Computed values

4H-silicon carbide, Mg–Mg complex (MgSi–MgSi), 4H polytype, charge -1, spin 3/2, on the hexagonal site of Si and the quasi-cubic site of Si, about C1 symmetry, nucleus: C with 3 Si at 1.85 to 1.87 Å and 1 Mg at 2.17 Å, 3.52 Å from the atom with the most spin | r²SCAN on HSE06 geometries | integrated spin magnetization in the atom's Voronoi volume: 0.501 electrons